Calculated properties

At the HSE06 on r2SCAN geometries level, an O atom (bonded to 1 In and 2 Ga; 2.78 Å from the defect) at an O vacancy holding one H (charge -1; as H on metal; the missing O was bonded to 3 In and 1 Zn; nearest metals Zn at 1.7 Å, In at 2.0 Å, In at 2.3 Å, In at 2.3 Å and Zn at 3.0 Å) in InGaZnO<sub>4</sub> (amorphous) (remark: such values missed their lab check; a learned potential made the glass; it may ionize in a larger cell; metals trap two of the electrons, and in HSE06 such forms are almost never as stable as charge +1) shows a quadrupole coupling C_Q of ¹⁷O of 4.22 MHz.